Formula	Space group	Theory	net magnetic moment μ [μ_B/atom]
Pa₂PI₂	No. 164	r²SCAN+rVV10	0.22